Zn2Ta2O7 in C2/m; r2SCAN+rVV10; density: 6.88 g cm⁻³; decomposition energy (negative if stable): 124 meV per atom; E$_{coh}$: 6.14 eV per atom
Ta$_3$SiC in Cmcm; r2SCAN; density: 13.67 g cm⁻³; decomposition energy (negative if stable): 12 meV per atom; E$_{coh}$: 7.91 eV per atom; DOS(E$_F$): 0.40 per eV per atom
CrTi$_2$O$_5$ in Cmcm; r2SCAN; density: 4.17 g cm⁻³; decomposition energy (negative if stable): 37 meV per atom; E$_{coh}$: 6.35 eV per atom
FeAlCrO$_4$ in P4$_1$22; r2SCAN; density: 4.71 g cm⁻³; decomposition energy (negative if stable): 26 meV per atom; E$_{coh}$: 5.74 eV per atom
θ-Ni$_2$Si in P6$_3$/mmc; r2SCAN; density: 7.57 g cm⁻³; decomposition energy (negative if stable): 50 meV per atom; E$_{coh}$: 5.12 eV per atom; DOS(E$_F$): 0.56 per eV per atom [observed: density = 7.91 g/cm³ (θ, hexagonal, high-temperature)]
Pt$_5$Cd$_3$ in I4/mmm; r2SCAN; density: 16.47 g cm⁻³; decomposition energy (negative if stable): 15 meV per atom; E$_{coh}$: 4.26 eV per atom; DOS(E$_F$): 0.85 per eV per atom
Pt2Ge in I4/mmm; r2SCAN; density: 15.42 g cm⁻³; decomposition energy (negative if stable): -33 meV per atom; E$_{coh}$: 5.51 eV per atom; DOS(E$_F$): 0.25 per eV per atom
Al$_2$Hf$_2$O$_7$ in Fd$\bar{3}$m; PBEsol; density: 7.97 g cm⁻³; decomposition energy (negative if stable): 180 meV per atom
TaPd$_2$Cu in Pmmn; r2SCAN; density: 13.05 g cm⁻³; decomposition energy (negative if stable): 22 meV per atom; E$_{coh}$: 5.33 eV per atom; DOS(E$_F$): 0.48 per eV per atom
BiScO$_4$ in Pca2$_1$; r2SCAN; density: 6.53 g cm⁻³; decomposition energy (negative if stable): 60 meV per atom; E$_{coh}$: 5.05 eV per atom
Li11N4H in P63mc; r2SCAN; density: 1.61 g cm⁻³; decomposition energy (negative if stable): 27 meV per atom; E$_{coh}$: 2.88 eV per atom
In$_3$SeS$_4$ in Cm; r2SCAN; density: 4.40 g cm⁻³; decomposition energy (negative if stable): 92 meV per atom; E$_{coh}$: 3.31 eV per atom; DOS(E$_F$): 0.12 per eV per atom
Mn3SnBi in Pnma; r2SCAN+rVV10; density: 8.33 g cm⁻³; decomposition energy (negative if stable): 67 meV per atom; E$_{coh}$: 3.28 eV per atom; DOS(E$_F$): 0.78 per eV per atom
Hf$_2$AuC in P4/nmm; r2SCAN; density: 14.64 g cm⁻³; decomposition energy (negative if stable): 61 meV per atom; E$_{coh}$: 6.72 eV per atom; DOS(E$_F$): 0.39 per eV per atom
Mn$_4$Al$_5$Si$_3$ in Cm; r2SCAN; density: 4.99 g cm⁻³; decomposition energy (negative if stable): 67 meV per atom; E$_{coh}$: 3.98 eV per atom; DOS(E$_F$): 0.21 per eV per atom
CuInSiSe$_4$ in I$\bar{4}$; r2SCAN+rVV10; density: 5.03 g cm⁻³; decomposition energy (negative if stable): -2 meV per atom; E$_{coh}$: 3.73 eV per atom
Sn$_2$O$_3$ in Pca2$_1$; r2SCAN+rVV10; density: 6.42 g cm⁻³; decomposition energy (negative if stable): 40 meV per atom; E$_{coh}$: 4.81 eV per atom
TaPd$_3$Te in Amm2; PBEsol; density: 11.30 g cm⁻³; decomposition energy (negative if stable): 56 meV per atom; DOS(E$_F$): 0.51 per eV per atom
Re2P in Pnma; r2SCAN; density: 16.37 g cm⁻³; decomposition energy (negative if stable): -54 meV per atom; E$_{coh}$: 6.46 eV per atom; DOS(E$_F$): 0.42 per eV per atom [observed: density = 16.4 g/cm³ (C23 type, X-ray density, X-ray powder diffraction)]
Mg4Ag11Be in I4/mmm; r2SCAN; density: 7.91 g cm⁻³; decomposition energy (negative if stable): 63 meV per atom; E$_{coh}$: 2.70 eV per atom; DOS(E$_F$): 0.26 per eV per atom
Fe$_8$SnSe$_{18}$ in P2$_1$; r2SCAN+rVV10; density: 7.03 g cm⁻³; decomposition energy (negative if stable): 38 meV per atom; E$_{coh}$: 3.70 eV per atom
MgS in Pnma; r2SCAN; density: 2.02 g cm⁻³; decomposition energy (negative if stable): 58 meV per atom; E$_{coh}$: 3.95 eV per atom [observed: MgS (Fm-3m): cohesive energy = 185 kcal/mol, or 4.01 eV per atom (six-coordinate structure); MgS (cubic, Fm-3m): density = 2.68 g/cm³ (298 K)]
Si$_3$C$_5$ in P$\bar{4}$3m; r2SCAN+rVV10; density: 3.28 g cm⁻³; decomposition energy (negative if stable): 394 meV per atom; E$_{coh}$: 6.47 eV per atom
ZrCl4 in P21212; r2SCAN+rVV10; density: 2.90 g cm⁻³; decomposition energy (negative if stable): 16 meV per atom; E$_{coh}$: 4.39 eV per atom [observed: ZrCl4 (P2/c): cohesive energy = 4.28 eV per atom (heats of formation); ZrCl4 (monoclinic, P2/c): density = 2.8 g/cm³]
VBO$_4$ in P3$_1$21; r2SCAN; density: 2.94 g cm⁻³; decomposition energy (negative if stable): 7 meV per atom; E$_{coh}$: 6.20 eV per atom
CsLuW$_2$O$_8$ in P$\bar{3}$m1; r2SCAN; density: 5.29 g cm⁻³; decomposition energy (negative if stable): 13 meV per atom; E$_{coh}$: 6.37 eV per atom
Rb$_4$NaVWO$_4$F$_8$ in P2$_1$/m; r2SCAN+rVV10; density: 4.66 g cm⁻³; decomposition energy (negative if stable): -9 meV per atom; E$_{coh}$: 4.86 eV per atom
Ta$_4$Mo$_3$PtC$_2$N$_4$ in P$\bar{6}$m2; PBEsol; density: 13.62 g cm⁻³; decomposition energy (negative if stable): 116 meV per atom; DOS(E$_F$): 0.52 per eV per atom
Fe$_2$CoSn in Cmcm; r2SCAN; density: 8.52 g cm⁻³; decomposition energy (negative if stable): 191 meV per atom; E$_{coh}$: 4.25 eV per atom; DOS(E$_F$): 0.44 per eV per atom
BiAl2SbO6 in P-4; r2SCAN; density: 6.33 g cm⁻³; E$_{coh}$: 5.21 eV per atom
RbAlO$_2$ in Fd$\bar{3}$m; r2SCAN; density: 3.71 g cm⁻³; decomposition energy (negative if stable): 21 meV per atom; E$_{coh}$: 5.27 eV per atom
Ni3GaSn2 in P6/mmm; r2SCAN; density: 8.29 g cm⁻³; decomposition energy (negative if stable): 42 meV per atom; E$_{coh}$: 4.12 eV per atom; DOS(E$_F$): 0.43 per eV per atom